First-principles data

* Mg2Pt9Sb (space group P4/mmm), neutral Mg vacancy, 24-atom cell, from the pure elements: MACE-MPA-0 (machine-learned potential) defect formation energy 3.28 eV
* Sr3VN3 (space group Cmcm), neutral V vacancy, 28-atom cell, from the pure elements: PBEsol defect formation energy 6.98 eV
* AsSeCl, neutral Cl vacancy in a sheet, pure-element reservoirs, 36-atom supercell: HSE06 (remark: doubtful: it includes the strain energy of another functional's geometry) defect formation energy 1.73 eV
* MnIr2Co (space group P4/mmm), neutral Mn vacancy, pure-element reservoirs, 32-atom supercell: r2SCAN+rVV10 defect formation energy 3.11 eV
* ScRuPtSn (space group I-4m2), neutral Ru antisite on the Sc site, pure-element reservoirs, 32-atom supercell: MS1 (remark: doubtful: it includes the strain energy of another functional's geometry) defect formation energy 3.19 eV
* BaScP2O8 (space group P-3m1), neutral O vacancy (3-fold site), pure-element reservoirs, 36-atom supercell: r²SCAN defect formation energy 0.53 eV
* TiMo3C2N2 (space group P3m1), neutral N vacancy (next to 6 Mo), pure-element reservoirs, 32-atom supercell: HSE06 (remark: doubtful: it includes the strain energy of another functional's geometry) defect formation energy 2.38 eV
* Ca3Mg2Al (space group Cmmm), neutral Ca vacancy (next to 3 Al, 6 Ca and 5 Mg), pure-element reservoirs, 36-atom supercell: PBEsol (remark: doubtful) defect formation energy 1.40 eV
* Ga3AlTeSe3 (space group P3m1), neutral Al vacancy (next to 1 Ga and 3 Te), 64-atom cell, from the pure elements: GAM (remark: doubtful: it includes the strain energy of another functional's geometry) defect formation energy 0.36 eV
* HfZrPtTe6 (space group P3m1), neutral Zr vacancy, 36-atom cell, from the pure elements: PET-OMat-S (machine-learned potential) (remark: doubtful: it includes the strain energy of another functional's geometry) defect formation energy 4.19 eV
* Hf2Sn2S7Se (space group Pm), neutral S vacancy (site 6 of 7), 24-atom cell, from the pure elements: BEEF-vdW (remark: doubtful: it includes the strain energy of another functional's geometry) defect formation energy 1.62 eV
* Ca2Pt3Zn (space group R-3m), neutral Zn vacancy, pure-element reservoirs, 24-atom supercell: SOGGA11 (remark: doubtful: it includes the strain energy of another functional's geometry) defect formation energy 1.87 eV
* Pd6Ag2Ge (space group P-62m), neutral Ag-on-Pd antisite (13-fold site), 27-atom cell, from the pure elements: PET-OMat-S (machine-learned potential) defect formation energy -0.02 eV
* sodalite-type Cd4Al6O12S, neutral Al antisite on the Cd site, pure-element reservoirs, 46-atom supercell: PBEsol defect formation energy -1.58 eV
* Ga5Al2As5Sb2 (space group P1), neutral Al-on-As antisite (site 1 of 5), 28-atom cell, from the pure elements: AM05 (remark: doubtful: it includes the strain energy of another functional's geometry) defect formation energy 2.31 eV
* Hf2InN (space group P63/mmc), neutral In interstitial, pure-element reservoirs, 32-atom supercell: PET-OMAD-S (machine-learned potential) defect formation energy 4.72 eV
* KInH (space group R-3m), neutral K vacancy, 24-atom cell, from the pure elements: HSE06 (remark: doubtful: it includes the strain energy of another functional's geometry) defect formation energy 0.92 eV
* NaY2AgSe4 (space group P2/m), neutral Y vacancy (site 1 of 2), pure-element reservoirs, 32-atom supercell: LDA (remark: doubtful: it includes the strain energy of another functional's geometry) defect formation energy 6.52 eV
* HfPt4Se9Te (space group P3m1), neutral Se vacancy (site 1 of 9), pure-element reservoirs, 45-atom supercell: rVV10 defect formation energy 1.70 eV
* Mo2STe3 (space group P-6m2), neutral Mo antisite on the Te site (site 3 of 3), pure-element reservoirs, 36-atom supercell: LDA (remark: doubtful: it includes the strain energy of another functional's geometry) defect formation energy 4.25 eV
* Ga6PSb5 (space group P3m1), neutral Sb vacancy (site 1 of 5), pure-element reservoirs, 36-atom supercell: PBEsol (remark: doubtful) defect formation energy 2.49 eV
* Au2Sn3 (space group P63/mmc), neutral Au vacancy, 40-atom cell, Sn-rich: LDA (remark: doubtful: it includes the strain energy of another functional's geometry) defect formation energy 0.63 eV
* alpha-CaB2H8 (space group Fddd), neutral H vacancy (site 1 of 2), pure-element reservoirs, 44-atom supercell: HSE06 defect formation energy 1.87 eV
* Li3LuBr6 (space group C2), neutral O interstitial, pure-element reservoirs, 50-atom supercell: PBEsol defect formation energy 0.03 eV
* FeAl2 (space group Fddd), neutral Al vacancy, 48-atom host supercell, Fe-rich regime: LAK (remark: doubtful: it includes the strain energy of another functional's geometry) defect formation energy 2.05 eV
* Ga5AlAs6 (space group P31m), neutral Ga antisite on the As site (site 2 of 3), pure-element reservoirs, 36-atom supercell: r2SCAN+rVV10 (remark: doubtful: it includes the strain energy of another functional's geometry) defect formation energy 2.55 eV
* D03 Mg3Y (space group Fm-3m), neutral Mg vacancy (next to 8 Mg), 32-atom cell, Y-rich: TPSS (remark: doubtful: it includes the strain energy of another functional's geometry) defect formation energy 1.78 eV
* PtAu2 (space group I4/mmm), neutral Au interstitial, 27-atom host supercell, Pt-rich regime: optB86b-vdW (remark: doubtful: it includes the strain energy of another functional's geometry) defect formation energy 6.27 eV
* TiRhAl5 (space group P4/mmm), neutral Al vacancy (12-fold site), pure-element reservoirs, 28-atom supercell: r²SCAN defect formation energy 1.77 eV
* Mg9In4 (space group I4/m), neutral Mg antisite on the In site, 39-atom host supercell, Mg-rich regime: MACE-MPA-0 (machine-learned potential) defect formation energy 0.01 eV
* Y2RuNi (space group Fm-3m), neutral Ru vacancy, pure-element reservoirs, 32-atom supercell: BLYP (remark: doubtful: it includes the strain energy of another functional's geometry) defect formation energy 0.89 eV
* Ga8P2As3Sb3 (space group P3m1), neutral Ga vacancy (site 7 of 8), pure-element reservoirs, 48-atom supercell: r2SCAN+rVV10 defect formation energy 3.83 eV